First-principles data

CoCl* → Co* + Cl* on CoSi(100) (Co/Si termination) | harmonic transition-state theory on RPBE//rev-vdW-DF2 | base-10 logarithm of the forward reaction rate constant in s⁻¹ at 200 °C 4.9 | base-10 logarithm of the forward reaction rate constant in s⁻¹ at 300 °C 6.3 | base-10 logarithm of the forward reaction rate constant in s⁻¹ at 400 °C 7.2 | log10(k_rev/s⁻¹) at 300 °C, per site at unit coverages 12.5
reaction Mo(N(CH3)2)2N* → Mo(N(CH3)2)N* + N(CH3)2* on Mo/N-terminated β-Mo2N(001) | harmonic transition-state theory on rev-vdW-DF2 (remark: this method missed its lab check on barriers) | base-10 logarithm of the forward reaction rate constant in s⁻¹ at 200 °C -2.2 | base-10 logarithm of the forward reaction rate constant in s⁻¹ at 300 °C 0.5 | base-10 logarithm of the forward reaction rate constant in s⁻¹ at 400 °C 2.5 | log10(k_rev/s⁻¹) at 300 °C, per site at unit coverages 5.6
the reaction AlI* → Al* + I* on Al-terminated γ-TiAl(110) | harmonic transition-state theory on r²SCAN+rVV10//rev-vdW-DF2 (remark: the same calculation in rev-vdW-DF2 missed its lab check on barriers; the energy of spin polarization is rev-vdW-DF2's; the slab's lower magnetic state isn't used) | base-10 logarithm of the forward reaction rate constant in s⁻¹ at 200 °C 2.6 | base-10 logarithm of the forward reaction rate constant in s⁻¹ at 300 °C 4.3 | base-10 logarithm of the forward reaction rate constant in s⁻¹ at 400 °C 5.6 | log10(k_rev/s⁻¹) at 300 °C, per site at unit coverages 11.8 | common logarithm of the reaction probability per molecule striking the surface from the gas at 300 °C 0.0
SiBr2N(CH3)2* → SiBrN(CH3)2* + Br* on the Si-terminated (10-11) surface of hexagonal MoSi2 | harmonic transition-state theory on optB88-vdW//rev-vdW-DF2 (remark: the same calculation in rev-vdW-DF2 missed its lab check on barriers) | base-10 logarithm of the forward reaction rate constant in s⁻¹ at 200 °C 11.2 | base-10 logarithm of the forward reaction rate constant in s⁻¹ at 300 °C 11.5 | base-10 logarithm of the forward reaction rate constant in s⁻¹ at 400 °C 11.7
CCCC(a) → CCC(a) + C(a) on the ruthenium (10-15) surface | harmonic transition-state theory on RPBE//rev-vdW-DF2 | base-10 logarithm of the forward reaction rate constant in s⁻¹ at 200 °C 2.3 | base-10 logarithm of the forward reaction rate constant in s⁻¹ at 300 °C 4.2 | base-10 logarithm of the forward reaction rate constant in s⁻¹ at 400 °C 5.6 | log10(k_rev/s⁻¹) at 300 °C, per site at unit coverages 2.6
dissociation of adsorbed SiHCl2 into adsorbed SiCl2 and H on Rh(211) | harmonic transition-state theory on r²SCAN+rVV10//rev-vdW-DF2 (remark: the same calculation in rev-vdW-DF2 missed its lab check on barriers; the saddle is mainly another motion than the bond's breaking; the slab's lower magnetic state isn't used) | base-10 logarithm of the forward reaction rate constant in s⁻¹ at 200 °C 10.3 | base-10 logarithm of the forward reaction rate constant in s⁻¹ at 300 °C 10.7 | base-10 logarithm of the forward reaction rate constant in s⁻¹ at 400 °C 11.0 | log10(k_rev/s⁻¹) at 300 °C, per site at unit coverages 1.3
reaction Zr(CH3)(Cp)* → Zr(Cp)* + CH3* on Si-terminated ZrSi2(021) (axes c < a < b) | harmonic transition-state theory on RPBE//rev-vdW-DF2 | base-10 logarithm of the forward reaction rate constant in s⁻¹ at 200 °C 11.7 | base-10 logarithm of the forward reaction rate constant in s⁻¹ at 300 °C 12.0 | base-10 logarithm of the forward reaction rate constant in s⁻¹ at 400 °C 12.1 | log10(k_rev/s⁻¹) at 300 °C, per site at unit coverages 1.0
the reaction cyclo[CCCHCHCHCH]* → CHCHCHCHCC* on Mo(111) | harmonic transition-state theory on r²SCAN+rVV10//rev-vdW-DF2 (remark: the same calculation in rev-vdW-DF2 missed its lab check on barriers) | base-10 logarithm of the forward reaction rate constant in s⁻¹ at 200 °C 6.9 | base-10 logarithm of the forward reaction rate constant in s⁻¹ at 300 °C 7.9 | base-10 logarithm of the forward reaction rate constant in s⁻¹ at 400 °C 8.6 | log10(k_−1/s⁻¹), reverse step, T = 300 °C 4.8
acac loss from adsorbed Zn(C2H5)(acac), giving Zn(C2H5)* + acac*, on Cu(111), acac: acetylacetonate | harmonic transition-state theory on rev-vdW-DF2 (remark: this method missed its lab check on barriers) | base-10 logarithm of the forward reaction rate constant in s⁻¹ at 200 °C 9.9 | base-10 logarithm of the forward reaction rate constant in s⁻¹ at 300 °C 10.4 | base-10 logarithm of the forward reaction rate constant in s⁻¹ at 400 °C 10.8 | log10(k_rev/s⁻¹) at 300 °C, per site at unit coverages 12.1 | common logarithm of the reaction probability per molecule striking the surface from the gas at 300 °C 0.0
the reaction Co(CH3N(CH2)CH2CH2N(CH3)CH3)* → Co* + CH3N(CH2)CH2CH2N(CH3)CH3* on Si-terminated CoSi2(111) | harmonic transition-state theory on RPBE//rev-vdW-DF2 | base-10 logarithm of the forward reaction rate constant in s⁻¹ at 200 °C 4.6 | base-10 logarithm of the forward reaction rate constant in s⁻¹ at 300 °C 6.1 | base-10 logarithm of the forward reaction rate constant in s⁻¹ at 400 °C 7.1 | log10(k_rev/s⁻¹) at 300 °C, per site at unit coverages 10.4
reaction Cu(acac)2* → Cu(acac)* + acac* on Al-terminated θ-CuAl2(001) precovered with 10.9 O per nm², 1.83 nm² cell, acac: acetylacetonate | harmonic transition-state theory on rev-vdW-DF2 (remark: this method missed its lab check on clean surfaces' barriers; the surface itself rearranges; the layer rearranges into a lower form than its reference; an adsorbed state may be short-lived; it may split as it lands; the layer has a lower arrangement that the search missed; counts from the reactant's rearranged layer; the top may be too high, as its layer is in a higher form than the reactant's; only an estimate, as no saddle converged; further bonds break past the saddle) | base-10 logarithm of the forward reaction rate constant in s⁻¹ at 200 °C 10.4 | base-10 logarithm of the forward reaction rate constant in s⁻¹ at 300 °C 10.6 | base-10 logarithm of the forward reaction rate constant in s⁻¹ at 400 °C 10.7
reaction Co(EtCp)* + H* → Co* + EtCpH* on Al/Co-terminated CoAl(110), EtCpH: 1-ethylcyclopentadiene | harmonic transition-state theory on RPBE//rev-vdW-DF2 (remark: the saddle is only one stage's, and another may be higher; DFT didn't follow the whole path) | lg(kf/s⁻¹) at 200 °C, site-normalised, unit coverages -14.7 | lg(kf/s⁻¹) at 300 °C, site-normalised, unit coverages -10.2 | lg(kf/s⁻¹) at 400 °C, site-normalised, unit coverages -7.0
dissociation of adsorbed Al(N(CH3)2)F into adsorbed Al(N(CH3)2) and adsorbed F on the Al-terminated Al3Ti(110) surface | harmonic transition-state theory on optB88-vdW//rev-vdW-DF2 (remark: the same calculation in rev-vdW-DF2 missed its lab check on barriers) | base-10 logarithm of the forward reaction rate constant in s⁻¹ at 200 °C 1.8 | base-10 logarithm of the forward reaction rate constant in s⁻¹ at 300 °C 3.7 | base-10 logarithm of the forward reaction rate constant in s⁻¹ at 400 °C 5.1 | log10(k_rev/s⁻¹) at 300 °C, per site at unit coverages 12.0
breakdown of Al(CH3)3 already adsorbed on Al/Rh-terminated RhAl(110) into Al(CH3)2* and CH3* | harmonic transition-state theory on rev-vdW-DF2 (remark: this method missed its lab check on barriers) | base-10 logarithm of the forward reaction rate constant in s⁻¹ at 200 °C 13.0 | base-10 logarithm of the forward reaction rate constant in s⁻¹ at 300 °C 13.1 | base-10 logarithm of the forward reaction rate constant in s⁻¹ at 400 °C 13.1 | log10(k_rev/s⁻¹) at 300 °C, per site at unit coverages 11.9 | common logarithm of the reaction probability per molecule striking the surface from the gas at 300 °C 0.0
elementary step Ti(NH)Br2* → TiNBr2* + H* at the N/Ti-terminated (100) surface of TiN | harmonic transition-state theory on optB88-vdW//rev-vdW-DF2 (remark: the same calculation in rev-vdW-DF2 missed its lab check on barriers) | base-10 logarithm of the forward reaction rate constant in s⁻¹ at 200 °C -0.3 | base-10 logarithm of the forward reaction rate constant in s⁻¹ at 300 °C 1.9 | base-10 logarithm of the forward reaction rate constant in s⁻¹ at 400 °C 3.5 | log10(k_rev/s⁻¹) at 300 °C, per site at unit coverages 7.1
step in which adsorbed Ir(CH2CHCHCH2) and adsorbed O react to give adsorbed Ir(CH2CHCCH2) and adsorbed OH on Ir(111) | harmonic transition-state theory on optB88-vdW//rev-vdW-DF2 (remark: the same calculation in rev-vdW-DF2 missed its lab check on barriers) | lg(kf/s⁻¹) at 200 °C, site-normalised, unit coverages -4.1 | lg(kf/s⁻¹) at 300 °C, site-normalised, unit coverages -1.2 | lg(kf/s⁻¹) at 400 °C, site-normalised, unit coverages 0.9 | log10(k_rev/s⁻¹) at 300 °C, per site at unit coverages 3.5